monoclinic LiNi2FeO4 (P2/c) | HSE | magnetic moment per atom 0.6 Bohr magnetons per atom
triclinic Ba4NI3Cl2 (P1) | r2SCAN+rVV10 | magnetic moment per atom 0.0 Bohr magnetons per atom
CaMnSi2O6 (C2) | r²SCAN | magnetic moment per atom 0.0 Bohr magnetons per atom
SrMgHf2O6 (R3) | PBE0 | magnetic moment per atom 0.0 Bohr magnetons per atom
tetragonal LaYPS (I41md) | r²SCAN | magnetic moment per atom 0.0 Bohr magnetons per atom
cubic RhSbSe (P213) | GGA-PBE | magnetic moment per atom 0.0 Bohr magnetons per atom
La2RhBr2 (R-3m) | r2SCAN+D3 | magnetic moment per atom 0.0 Bohr magnetons per atom
triclinic InTeF7 (P1) | r2SCAN+rVV10 | magnetic moment per atom 0.0 Bohr magnetons per atom
Ca2SnN2 (Cmce) | r²SCAN | magnetic moment per atom 0.0 Bohr magnetons per atom
orthorhombic Th3PaO8 (Cmmm) | r2SCANh | magnetic moment per atom 0.0 Bohr magnetons per atom
tetragonal Cs2SrV4O12 (P4/mmm) | r²SCAN | magnetic moment per atom 0.0 Bohr magnetons per atom
trigonal KCr3O8 (P-3m1) | r²SCAN | magnetic moment per atom 0.0 Bohr magnetons per atom
rhombohedral mercury telluride (HgTe) (R-3m) | r2SCAN+D4 | magnetic moment per atom 0.0 Bohr magnetons per atom
cubic MoSI (F-43m) | HSEsol | magnetic moment per atom 0.0 Bohr magnetons per atom
orthorhombic SrNi3Cu2Si3 (Cmcm) | r²SCAN | magnetic moment per atom 0.0 Bohr magnetons per atom
orthorhombic CsMnCrSe2 (Cccm) | r²SCAN | magnetic moment per atom 0.0 Bohr magnetons per atom